First-principles data

With HSE06, we obtain for Ta_Si in c-silicon (charge -1, spin 1, about Td symmetry, nucleus: Ta with 4 Si at 2.49 Å, part of the defect and with the most spin) (remark: transition-metal guests' couplings missed their lab check; much of the isotropic part may be the PAW potential's error; the PAW potential made test molecules' isotropic parts too large; the orbital term is left out, and may be large; the isotropic part lacks core polarization; in a test radical the isotropic part was over 25% off the all-electron value) a principal ¹⁸¹Ta hyperfine value (smallest in size) of -85.9 MHz, a principal ¹⁸¹Ta hyperfine value (middle in size) of -85.9 MHz and a principal ¹⁸¹Ta hyperfine value (largest in size) of -85.9 MHz.